GGA-PBEsol predicts that the band of the antisymmetric Hf-Cl stretch of Cl bonded to Hf (one mode per cell) at the reacting site after the step Ge-O-H* + HfCl4 → Ge-O-HfCl3* + HCl (earlier: GeCl4 binds at O-H and loses Cl as HCl, then H2O replaces the grafted group's Cl with OH, releasing HCl (three times)) on hydroxylated α-cristobalite SiO₂(101) (single silanols, 4.9 OH/nm²) (1.6 nm² cell) (remark: such values missed their lab check in r2SCAN+rVV10; the product may have lower forms; less sure, as it couples to atoms that were held) has a harmonic frequency of 303 cm⁻¹.
r²SCAN+rVV10 gives a gain peak (mostly the Si-H stretch of SiH bonded to two Cl and Si) in the infrared difference spectrum (after less before, reacting groups only, field normal to the surface, 20 cm-1 line width) of the step SiHCl3(g) → SiHCl2* + Cl* (at two neighbouring top atoms (bare Si and bare Si)) on otherwise H-covered Si(111) (1.2 nm² cell) (remark: the product may have lower forms) a harmonic frequency of 2225 cm⁻¹.
r²SCAN+rVV10 gives the band of the C-C stretch of CH bonded to two C and Ru (mixed with the bend of CH bonded to two C and Ru; 2 modes per cell) at the reacting site after the step N-H* + Ru(EtCp)(dmpd) → N-Ru(EtCp)* + Hdmpd (dmpd = 2,4-dimethylpentadienyl) on β-Si3N4(0001) with 6.0 NH2 and 6.0 NH per nm² (1.5 nm² cell) (remark: such values missed their lab check in r2SCAN+rVV10; the product may have lower forms) an ω_harm (intensity-weighted mean) of 1380 cm⁻¹ and an ω_harm (D in place of H) of 1333 cm⁻¹.